## rhombohedral ScYAg6 (space group R-3m)
PBEsol results
V/N: 18.6 Å³ per atom